Simulation summary

With r2SCAN, we obtain for neutral Pt on the Br site in potassium bromoplatinite (K₂PtBr₄) [P4/mmm, tetragonal] (under +2.4% of biaxial strain in the (001) plane (on the ordered crystal's own axes), 28-atom cell, from the pure elements) (remark: doubtful: it includes the strain energy of another functional's geometry) an E_form of 4.9 eV.

Calculations on a (100) slab of o-hafnium(IV) oxide [Pca2₁, orthorhombic] (5.2 Å film) with PBE yield an electron affinity (EA) of 3.1 eV. When HfO2 (phase not stated) is measured, the electron affinity is 2.7 eV.

With revPBE+D3(BJ), we obtain for a sheet of BiSbTe₃ [P2/m, monoclinic] (1 layer) a computed band-gap energy of 0.9 eV.

With r²SCAN+rVV10, we obtain for the neutral S vacancy (site 2 of 2) in nickel hexathiohypodiphosphate (NiPS₃) [C2/m, monoclinic] (30-atom cell) a total spin moment per cell of 0.000 μB and a highest spin magnetic moment among all atomic sites of 1.406 μB.

With PBE, we obtain for LiGe₂N₃ [Cmc2₁, orthorhombic] a V/N of 11 A^3/atom.

With r2SCAN, we obtain for Pb₃Sn₂Se₃S₂ [Cm, monoclinic] an electron band mass of 0.14 m0.

With PET-OMAD-S (machine-learned potential), we obtain for In₄Sb₃As [P-43m, cubic] an enthalpy of formation of -0.1 eV per atom.

With PBEsol, we obtain for Zr replacing Ti (site 1 of 2) in TiSi₂C₃ [P3m1, trigonal] (1 in 8) a substitutional energy of 0.7 eV.

With PBE+D3, we obtain for a (100) slab of CaCdF₄ [Pmmn, orthorhombic] (5.8 Å film) a valence band maximum below the vacuum level of 6.8 eV.

Calculations on the (100) surface of Pb6S5Se [C2/m] (19.2 Å film) with r2SCAN yield an electron affinity (EA) of 4.0 eV.

Calculations on the (010) surface of ZrNiSi2 [Pmn21] (17.2 Å film) with LDA yield a work function Φ of 3.1 eV.

Calculations on Zn substituting for Ni in CoNiAl3 [R3m] (25% Zn) with PW91 yield a DOS within ~0.4 eV of EF of 0.712 states/eV per atom, a degree of spin polarisation around EF of -28.41 %, a total spin moment per cell of 4.265 μB and a highest spin magnetic moment among all atomic sites of 1.216 μB.

With vdW-DF-cx, we obtain for LaYScAlO₆ [I-4, tetragonal] (remark: doubtful: it includes the strain energy of another functional's geometry) a LaYAl₂O₆–LaYSc₂O₆ mixing energy (I-42m endmembers as reference) of -0.490 meV atom⁻¹.

Calculations on SbSn₂ [P2, monoclinic] with PBE yield an enthalpy of formation of 0.1 eV per atom.

Calculations on a sheet of Bi5SbTe9 [Cm] (1 layer) with LDA yield an electron affinity (EA) of 4.5 eV.

With PBE, we obtain for the (100) surface of monoclinic AlGaO3 [C2/m] (11.8 Å film) an electron affinity (EA) of 3.8 eV.

With PBE, we obtain for Cd₃HgZnTe₅ [R3m, rhombohedral] a bulk elastic modulus of 36 GPa.

With LDA, we obtain for the (10-10) surface of wurtzite ZnSe [P63mc] (14.0 Å film) an electron affinity (EA) of 4.4 eV. Experimentally, ZnSe (F-43m) has an electron affinity of 4.09 eV (300 K).

Calculations on a sheet of Sn₃S₂Te₃Se with SCAN (remark: doubtful) yield a valence band maximum below the vacuum level of 5.7 eV.

With PBEsol, we obtain for the (110) surface of L10 MnGa [P4/mmm] (15.3 Å film) a work function Φ of 4.5 eV.

Calculations on a (11-20) slab of aluminium monoxycarbide (Al₂CO) [P-6m2, hexagonal] (5.2 Å film) with r2SCAN yield a mean nearest-neighbour (NN) spacing of 1.924 angstrom, a slab thickness between the outermost nuclei of 3.660 angstrom and a closest atom–atom distance of 1.903 angstrom.

With PET-OMAD-S (machine-learned potential), we obtain for Ga₂Al₂SbAs₃ [Fmm2, orthorhombic] a bulk elastic modulus of 61 GPa.

With PBEsol, we obtain for a (0001) slab of C40 tantalum disilicide [P6₄22, hexagonal] (6.6 Å film) a DOS within ~0.2 eV of EF of 0.843 states/eV per atom.

With PBEsol, we obtain for Sc replacing Nb in NbSiC₂ [P6₃mc, hexagonal] (1 in 8) a DOS within ~0.4 eV of EF of 0.358 states/eV per atom.